Simulation summary

Formula & Space group & System & Functional & Energy relative to the unstrained cell [meV/atom] & Mean in-plane stress, positive in tension [GPa] \\
\hline
KMgSb & P4/nmm, no. 129 & -4.5% biaxial strain in the (001) plane, other dimensions held & PET-MAD-S 1.6 (machine-learned potential) & 27.39 & -3.416 \\
BiAlO3 & R3m & -2% biaxial strain in the (0001) plane & PET-MAD-S 1.6 (machine-learned potential) & 11.20 & -8.425 \\